Calculated properties

Calculations on rhombohedral Sr<sub>6</sub>ScAl(BO<sub>3</sub>)<sub>6</sub> [R-3, rhombohedral] with r2SCANh yield a total magnetic moment per atom of 0.00 μB per atom.
With HSE, we obtain for cubic Tm<sub>3</sub>Au<sub>3</sub>Sb<sub>4</sub> [I-43d, cubic] (remark: 4f moments left out) a total magnetic moment per atom of 0.00 μB per atom.